With r2SCAN+rVV10, we obtain for Co(CO)3(NO) adsorbed on a full inhibitor layer of aniline (bound by aniline → C6H6N* + ½ H2; 4.5 per nm²), less one molecule per cell, on bare TiN(100) (1.78 nm² cell) (remark: not checked against measurements; it binds more strongly between the inhibitors) a molecular adsorption energy (negative if bound) of -0.53 eV.
With transition-state theory on optB88-vdW//r2SCAN+rVV10, we obtain for the reaction Ru(EtCp)2 → C14H17Ru* + H* (by C-H scission; Ru(EtCp)2 = bis(ethylcyclopentadienyl)ruthenium) at a full inhibitor layer of butyl(dimethylamino)dimethylsilane (bound by SiMe2(nBu)(NMe2) → SiC8H20N* + ½ H2; 1.9 per nm²) on pristine Ru(0001) (cell footprint 1.57 nm², gas pressure set to 10 Pa) (remark: not checked against measurements; an unconfirmed saddle; the inhibitors move aside, over an unknown barrier; with estimated vibrations) a Arrhenius activation energy of the reaction from the adsorbed state (250 °C) of 1.03 eV, a log10 of the rate constant of the reaction from the adsorbed state in s⁻¹ (250 °C) of 2.9, a log10 of the reverse rate constant in s⁻¹ (250 °C) of 7.8 and a log10 of the reaction probability per collision (250 °C) of -5.8.
Calculations on the reaction [C4H9S]* + MoO2Cl2 → Cl* + [C4H9S]MoO2Cl at a full inhibitor layer of butanethiol (bound by BuSH + F* → C4H9S* + HF; 4.2 per nm²), less one molecule per cell, on fluorine-functionalized amorphous HfO₂ at a coverage of 6.7 F/nm² (cell footprint 1.19 nm², gas pressure set to 10 Pa) with transition-state theory on optB88-vdW//r2SCAN+rVV10 (remark: not checked against measurements; from a constrained structure, not a true saddle; one patch of a glass that a learned potential made; the slab has a lower form; the true top may be higher; with estimated vibrations) yield a Arrhenius activation energy of the reaction from the adsorbed state (400 °C) of 0.73 eV, a log10 of the rate constant of the reaction from the adsorbed state in s⁻¹ (400 °C) of 7.8 and a log10 of the reaction probability per collision (400 °C) of -2.8.
With optB88-vdW//r2SCAN+rVV10, we obtain for the reaction O-H* + RuCpEt(CO)2 → O-Ru(C5H5)(CO)2* + C2H6 (RuCpEt(CO)2 = dicarbonyl(cyclopentadienyl)(ethyl)ruthenium) at a full inhibitor layer of bis(dimethylamino)dimethylsilane (bound by SiMe2(NMe2)2 + H* → SiC4H12N* + C2H7N; 2.1 per nm²), less one molecule per cell, on a-SiO₂ slab with 4.1 surface OH per nm² (A = 1.45 nm² per cell) (remark: not checked against measurements; one patch of a glass that a learned potential made; the reference layer relaxed to a lower form; the slab has a lower form) a transition-state energy (relative to the separated reactants) of 0.85 eV, an activation barrier (from the adsorbed state) of 1.87 eV, a shift of the transition-state energy by the inhibitor (inhibited less uninhibited surface, each at its best site) of 1.01 eV, a reaction energy (from the separated reactants to the adsorbed products) of -0.93 eV and a reaction energy (from the separated reactants to the separated products) of -0.55 eV.
Calculations on the reaction HfCl4 → HfCl3* + Cl* at a full inhibitor layer of butanethiol (bound by BuSH → C4H9S* + ½ H2; 6.1 per nm²), less one molecule per cell, on pristine W(110) (A = 1.48 nm² per cell) with optB88-vdW//r2SCAN+rVV10 (remark: not checked against measurements; the inhibitors move aside, over an unknown barrier; the reference layer relaxed to a lower form) yield a reaction energy (from the separated reactants to the adsorbed products) of -0.72 eV.
With r2SCAN+rVV10, we obtain for HfCl4 adsorbed on a full inhibitor layer of benzoic acid (bound by PhCOOH → C7H5O2* + ½ H2; 5.4 per nm²), less one molecule per cell, on pristine Cu(111) (A = 1.48 nm² per cell) a shortest distance from the molecule's Hf to an inhibitor's H of 3.46 Å, a height of the precursor's Hf above the undisturbed layer's top heavy atom of 3.2 Å and a net Bader charge of the adsorbed molecule of 0.01 e.
Calculations on trimethylindium adsorbed on a full inhibitor layer of (dimethylamino)trimethylsilane (bound by SiMe3(NMe2) + H* → SiC3H9* + C2H7N; 2.7 per nm²) on a-Al₂O₃ slab with 7.2 surface OH per nm² (cell footprint 1.11 nm², gas pressure set to 10 Pa) with transition-state theory on HSE06-D3(BJ)//r2SCAN+rVV10 (remark: not checked against measurements; one patch of a glass that a learned potential made; the slab has a lower form; with estimated vibrations) yield a log10 of the equilibrium fractional coverage by the intact molecule, ignoring reactions (250 °C) of -5.8.